Calculated properties

With HSE, we obtain for YPd₂In (No. 194) (at 9 GPa) a calculated E_gap of 0.00 eV. Calculations on Ti₃Sn (No. 221) (+1% uniaxial strain along [111], other dimensions held) with PET-MAD-S 1.6 (machine-learned potential) (remark: without LO-TO splitting) yield a highest Γ-point phonon frequency of 252 cm⁻¹.